Computed values

## Ga5Al3Se7S (space group P3m1), at 0.5 GPa
DFT-LDA results
electron band mass: 0.21 m_e

## Co3Ag4Cu5 (space group P3m1)
EAM (force field) results
Hill shear modulus: 35.21 GPa
E_Hill: 96.59 GPa
C11: 169.6 GPa
C12: 110.0 GPa
C13: 88.91 GPa
C33: 214.6 GPa

## La-Au-Ag compound La8Au2Ag (space group C2/m)
PET-MAD-S 1.6 (machine-learned potential) results
lowest zone-center optical phonon frequency (negative if imaginary): -28.21 cm^-1

## Sr2Ca2SbBiO (space group I4mm)
SevenNet-0+D3(BJ) (machine-learned potential) results
bulk elastic modulus: 43 GPa

## Co-Ni-Cu-Al compound CoNi2Cu3Al6 (space group Pm), under biaxial strain of +1.5% in the (001) plane
r²SCAN results
density of states within about 0.4 eV of the Fermi energy: 0.273 states/eV per atom
spin polarization ratio near the Fermi energy: -6.13 %
largest local magnetic moment (spin contribution): 0.849 μB

## rhenium chloride (ReCl6) (space group P-31m), under biaxial strain of +2% in the (0001) plane
r²SCAN+rVV10 results
average volume per atom: 24.4 Å³ per atom

## Fe-Zn compound FeZn6 (space group Fm-3m), under biaxial strain of +2% in the (111) plane
GGA-PBEsol results
magnetic moment per atom: 0.16 μB per atom

## tantalum aluminum gallium phosphide (Ta6AlGaP) (space group P-6), fixed Zr6AlGaP cell
HSE results
density of states within about 0.2 eV of the Fermi energy: 0.455 states/eV per atom

## InSnSb (space group P63mc)
r²SCAN+rVV10 results
theoretical bandgap: 0.00 eV

## niobium molybdenum arsenide (NbMoAs4) (space group P2/m), +0.75% shear, axes [010] and [001]
PET-OMat-S (machine-learned potential) results
strain energy per atom: 0.347 meV atom⁻¹
shear stress: 0.808 GPa

## yttrium cobalt aluminum boride (Y2Co6Al3B) (space group P-6m2), under uniaxial strain of -3% in the [0001] direction
optB88-vdW results
remark: doubtful
magnetic moment per atom: 0.00 μB per atom

## In3Al3P4As2 (space group P3m1), under biaxial strain of +1% in the (0001) plane
PET-OMat-S (machine-learned potential) results
strain energy per atom: 2.099 meV atom⁻¹
half-trace of the in-plane stress tensor (compression negative): 1.357 GPa

## Cd8S3O2SeTe2 (space group Pmm2)
SevenNet-l3i5 (machine-learned potential) results
average volume per atom: 26.1 Å³ per atom

## BaSrZrMnO6 (space group F-43m), two-up, one-down spin sequence
GGA-PBEsol results
magnetic moment per atom: 0.10 μB per atom

## Si7C5Ge2 (space group R3m), at 2 GPa
r²SCAN+rVV10 results
average volume per atom: 12.9 Å³ per atom

## Ta-Nb-Ru compound Ta2NbRu3 (space group P4/mmm), at 10 GPa
PET-OMAD-S (machine-learned potential) results
average volume per atom: 14.9 Å³ per atom

## Sr4N2HBr (space group R-3m)
GGA-PBEsol results
remark: doubtful
directional harmonic mean hole mass ⟨1/mh*⟩⁻¹: 2.747 m_e

## Pb4Cd2O4BrCl3 (space group P1), under biaxial strain of -1.5% in the (010) plane
r²SCAN+rVV10 results
directional harmonic mean hole mass ⟨1/mh*⟩⁻¹: 1.139 m_e
strain energy per atom: 2.947 meV atom⁻¹
half-trace of the in-plane stress tensor (compression negative): -1.466 GPa

## C9H7N3OS (space group P-1)
HSE06+D3 results
remark: doubtful
electron band mass: 6.48 m_e

## Pd-Zn-Bi compound Pd8Zn2Bi (space group C2/m)
PET-OMat-S (machine-learned potential) results
Hill shear modulus: 35.48 GPa
E_Hill: 97.82 GPa
ν_VRH: 0.379
speed of sound (longitudinal, polycrystalline): 4.016 km s⁻¹
aggregate shear-wave velocity VS: 1.774 km s⁻¹
Debye temperature ΘD from the average sound velocity: 236.8 K

## Ge2STe (space group R3m), +1.5% biaxial strain in the (0001) plane
r²SCAN results
remark: without LO-TO splitting
highest phonon wavenumber at q = 0 (without LO–TO splitting): 225 cm^-1

## yttrium scandium silicide (YScSi) (space group I4/mmm)
GGA-PBEsol results
E_f: -0.70 eV/atom

## Pt-Ni compound Pt4Ni3 (space group R3), ferromagnetic configuration
rVV10 results
density of states within about 0.4 eV of the Fermi energy: 1.513 states/eV per atom
spin polarization ratio near the Fermi energy: -41.82 %
largest local magnetic moment (spin contribution): 0.782 μB

## In5AlN4P2 (space group P3m1), under uniaxial strain of +2% in the [11-20] direction
GGA-PBEsol results
average volume per atom: 17.6 Å³ per atom

## Co-Cu-Al compound Co3CuAl4 (space group P2/m), under uniaxial strain of +2.4% in the [001] direction
mBEEF results
average volume per atom: 11.9 Å³ per atom

## AgAl2Te4 (space group P-42m)
AM05 results
average volume per atom: 31.2 Å³ per atom

## C10HgMn2O10 (space group P-1)
r²SCAN+rVV10 results
theoretical bandgap: 3.13 eV

## Pb4SbAsBr2 (space group I-4m2)
DFT-LDA results
average volume per atom: 30.6 Å³ per atom

## zirconium palladium silicide (Zr2PdSi2) (space group Immm)
GGA-PBEsol results
average volume per atom: 16.6 Å³ per atom

## MgZn3S2Se2 (space group Fmm2)
GGA-PBEsol results
directional harmonic mean hole mass ⟨1/mh*⟩⁻¹: 0.372 m_e

## Ir5GaAl4 (space group P4/mmm)
GGA-PBEsol results
remark: without LO-TO splitting
highest phonon wavenumber at q = 0 (without LO–TO splitting): 428 cm^-1

## L10 NiFe, +3.38% shear, axes [001] and [100]
PBEsol+DMFT results
largest persistent d-electron local moment in the paramagnet: 2.078 μB
largest unscreened (instantaneous) d-shell local moment: 2.499 μB